According to HSE, Ga in place of Si at the interface of SiO2 on Si(001), model with a dimer (1.69×10¹⁴ per cm²) (remark: a nearly equal site gives another shift; includes band bending; an idealized interface; this method failed its lab check) has a potential step from the dopant (rise of SiO2's bands against Si's) of 0.40 eV.
At the HSE level, abrupt SiO2/Si(001) interface containing interstitial copper (areal density 1.69 × 10¹⁴ cm⁻²) (remark: a nearly equal site gives another shift; includes band bending; an idealized interface; this method failed its lab check) shows a potential step from the dopant (rise of SiO2's bands against Si's) of -0.37 eV.
At the r²SCAN level, Na as an interstitial at the interface of SiO2 on Si(111), abrupt model (0.49×10¹⁴ per cm²) (remark: includes band bending; an idealized interface; this method failed its lab check) shows a potential step from the dopant (rise of SiO2's bands against Si's) of -0.93 eV.
At the r²SCAN level, substitutional As at the SiO2/Si(110) interface, Si site, abrupt interface model (areal density 0.8 × 10¹⁴ cm⁻²) (remark: a nearly equal site gives another shift; includes band bending; an idealized interface; this method failed its lab check) shows a potential step from the dopant (rise of SiO2's bands against Si's) of -0.42 eV.
At the r²SCAN level, In replacing Si at the interface between Si(110) and SiO2, graded interface structure (areal density 0.8 × 10¹⁴ cm⁻²) (remark: includes band bending; an idealized interface; this method failed its lab check) shows a potential step from the dopant (rise of SiO2's bands against Si's) of 0.10 eV.
At the r²SCAN level, Sb in place of Si at the interface of SiO2 on Si(110), graded model (0.8×10¹⁴ per cm²) (remark: another sort of site lies lower; a nearly equal site gives another shift; includes band bending; an idealized interface; this method failed its lab check) shows a potential step from the dopant (rise of SiO2's bands against Si's) of -0.46 eV.
According to HSE, SiO2/Si(001):P_Si, interface site, rough model (areal density 1.69 × 10¹⁴ cm⁻²) (remark: another sort of site lies lower; a nearly equal site gives another shift; includes band bending; an idealized interface; this method failed its lab check) has a potential step from the dopant (rise of SiO2's bands against Si's) of -0.63 eV.
At the HSE level, substitutional Sb on the Si site at the 4H-SiC(0001)/SiO2 interface (areal density 1.74 × 10¹⁴ cm⁻²) (remark: includes band bending; an idealized interface; this method failed its lab check) shows a potential step from the dopant (rise of SiO2's bands against SiC's) of 0.15 eV.
According to r²SCAN, Al in place of Si at the interface of SiO2 on Si(001), abrupt model (0.42×10¹⁴ per cm²) (remark: includes band bending; an idealized interface; this method failed its lab check) has a potential step from the dopant (rise of SiO2's bands against Si's) of 0.23 eV.
According to r²SCAN, B replacing Si at the interface between Si(110) and SiO2, graded interface structure (areal density 1.59 × 10¹⁴ cm⁻²) (remark: a nearly equal site gives another shift; includes band bending; an idealized interface; this method failed its lab check) has a potential step from the dopant (rise of SiO2's bands against Si's) of 0.42 eV.